Calculated properties

Zr3HfTi2Ge2P (Amm2, orthorhombic) by PET-OMAD-S (machine-learned potential) -> bulk modulus B 130 GPa
Ta4Mo, (001)-oriented film, ~8 Å thick ({100} of the parent cubic lattice) by TM -> work function 4.08 eV
Ca2CuF8 (C2/m, monoclinic), (100) slab, 13.3-Å-thick slab by r2SCAN meta-GGA -> magnetic moment per atom 0.09 μ_B/atom
Fe3Pt2Ni7 (P4/mmm, tetragonal), Mn_Ni (next to 4 Fe and 8 Ni), 1/28 substitution by r2SCAN meta-GGA -> a 3.639 Å, unit-cell parameter c 10.76 Å, average distance from the impurity site to the 12 nearest atoms 2.548 Å, relative change in volume per atom 0.645 %
Y2IrNi (P2_1/m, monoclinic), (100) slab, 10.4-Å-thick slab by DFT (PBEsol) -> work function 2.88 eV
SrIr5Zn7 (C2, monoclinic), Au_Zn (next to 5 Ir, 1 Sr and 4 Zn), 1/14 substitution by DFT (PBEsol) -> average DOS within approximately ±0.4 eV of the Fermi level 0.605 states/eV per atom
MgRh6SiAs3 (P-6m2, hexagonal) by HSE06 hybrid DFT -> average DOS within approximately ±0.4 eV of the Fermi level 0.322 states/eV per atom
MgCd3Zn2O6 (Pm, monoclinic), In_Mg, 1/4 substitution by r2SCAN meta-GGA -> a 5.888 Å, b 3.389 Å, unit-cell parameter c 8.477 Å, average distance from the impurity site to the 4 nearest atoms 2.094 Å, relative change in volume per atom 1.359 %
Ta4W5 (I4/mmm, tetragonal), (101) slab, 9.1-Å-thick slab by DFT (PBEsol) -> surface energy 3.62 J m-2
Pt2ZnGa2 (P4/mbm), (100) surface, 6.9 Å film by r2SCAN meta-GGA -> average DOS within approximately ±0.2 eV of the Fermi level 0.283 states/eV per atom
RbCdGeAs2 (P-1, triclinic), neutral Xe_i, periodic cell with 40 atoms by DFT (PBEsol) -> computed maximum bandgap in the neighbourhood of the Fermi energy 0.618 eV, computed gap between the highest occupied and lowest unoccupied levels 0.618 eV
InGaPAs (P2221), Sb substituting for As, 1 in 8 by optB88-vdW (remark: doubtful: it includes the strain energy of another functional's geometry) -> substitution energy E_sub 0.56 eV
Hf4Nb2Al3C3 (C2/c), In substituting for Al (site 2 of 2), 1 in 6 by vdW-DF-cx -> average DOS within approximately ±0.4 eV of the Fermi level 0.350 states/eV per atom
InAlPSb (P3m1), (11-20) surface, 8.5 Å film by HSE06@PBE -> computed band gap 1.85 eV
CoPt4Ni (P4/mmm), (110) surface, 7.7 Å film by DFT (PBEsol) -> magnetic moment per atom 0.61 μ_B/atom
Cs2HgSnTe4 (I-42m), (100) surface, 13.5 Å film by DFT (PBEsol) -> surface energy 0.17 J m-2
Ti8CO4 (P-4m2, tetragonal), neutral v_Ti (next to 4 O), 26-site supercell, all Δμ = 0 relative to the elemental phases by DFT (PBEsol) -> formation energy E_f 1.48 eV
ScBiO3 (Pnma, orthorhombic), (100) slab, 8.8-Å-thick slab by HSE06 hybrid DFT -> surface energy 0.87 J m-2
VPt3Zn2 (P4/mmm, tetragonal), (101) slab, 10.7-Å-thick slab by r2SCAN meta-GGA (remark: doubtful: the cell, or its vacuum, may be too small for this result) -> surface energy 1.97 J m-2
ordered Ga0.5Al0.5Te0.375Se0.625 (P3m1, trigonal), neutral v_Te (site 1 of 3), 48-site supercell, all Δμ = 0 relative to the elemental phases by rev-vdW-DF2 (remark: doubtful: it includes the strain energy of another functional's geometry) -> formation energy E_f 1.52 eV
Cr3Co5 (Cmmm, orthorhombic) by r2SCAN meta-GGA (remark: doubtful) -> bulk modulus B 148 GPa
potassium azide (R-3m, rhombohedral), (11-20) slab, 8.3-Å-thick slab by DFT (PBEsol) -> computed lowest direct bandgap 4.014 eV
Ti2CrCo (Fm-3m), (110) surface, 8.4 Å film by vdW-DF-C09 -> magnetic moment per atom 0.37 μ_B/atom
Y3AgCu2 (P4/mmm, tetragonal), (110) slab, 9.8-Å-thick slab by N12 -> computed band gap 0.00 eV
Cs4IrO4 (C2/m, monoclinic) by r2SCAN-L -> largest local spin magnetic moment μ_spin 1.560 μB
MgSc4Ir2Cu (R-3m, rhombohedral), neutral Cu_Ir, periodic cell with 32 atoms by EV93 -> average DOS within approximately ±0.4 eV of the Fermi level 0.675 states/eV per atom
V2WMo2 (R-3m), (10-11) surface, 7.2 Å film by PET-OMAD-S (machine-learned potential) -> surface energy 3.37 J m-2
Cu2Al3 (P-3m1, trigonal), (11-20) slab, 6.1-Å-thick slab by r2SCAN meta-GGA -> work function 4.66 eV
Ti2MoMn3, (110)-oriented film, thickness ≈ 8 Å, Re substituted for the outermost Mn by DFT (PBEsol) -> computed band gap 0.00 eV
r-TiAl2, Ni_Al (next to 8 Al and 4 Ti), 1/16 substitution by r2SCAN meta-GGA -> average DOS within approximately ±0.4 eV of the Fermi level 0.453 states/eV per atom
antimony selenoiodide (Pnma, orthorhombic) by B3LYP -> computed maximum bandgap in the neighbourhood of the Fermi energy 2.534 eV, computed gap between the highest occupied and lowest unoccupied levels 2.534 eV [expt.: band gap 1.7 eV (single crystal, indirect)]
cubic perovskite barium ruthenate (Pm-3m, cubic) by r2SCAN meta-GGA -> reflectance R at λ = 589 nm 12.83 %, n(589 nm) 1.947, extinction coefficient k at 589 nm 0.500, n(193 nm) 1.671, extinction coefficient k at 193 nm 0.959